Computed values

Task: estimate the PBEsol result for Ru5Cu2Al3 intermetallic (P2/m) (under 20 GPa).
Answer: unit-cell edge length a 6.442 Å, length of lattice vector b 2.889 Å, c-axis length 6.455 Å, theoretical density 9.860 g cm⁻³, average nearest-neighbour interatomic distance 2.486 Å and minimum distance from Ru to its nearest neighbors 2.481 Å

Task: estimate the PBEsol result for Ge5SiN8 (I-4) (+1% biaxial strain parallel to (001)).
Answer: unit-cell edge length a 6.867 Å, c-axis length 6.663 Å, theoretical density 5.319 g cm⁻³, average nearest-neighbour interatomic distance 1.818 Å, minimum distance from Si to its nearest neighbors 1.764 Å and largest Si–ligand distance in the first coordination shell 1.764 Å